DFT results

Compound  Symmetry  System  Method  Calculated band-gap energy [eV]
AsTaO4  Cmmm  same cell size and shape as SbTaO4  HSE06@PBE  2.73
TiSe2  -  sheet, -1.5% biaxial strain in its plane  vdW-DF-cx  0.00